Computed values

* Q³ α-cristobalite SiO2(101) surface (4.9 SiOH nm⁻²), band of the C-H stretch of CH bonded to two C and Ru (the higher in wavenumber of 2 such; one mode per cell) at the reacting site after the step Ru(chd)(CO)3 → Ru(chd)(CO)2* + CO (chd = 1,3-cyclohexadiene), 1.6 nm² cell: DFT-PBEsol (remark: the product may have lower forms) mean internuclear distance r of the bonds taking part in the stretch 1.094 Å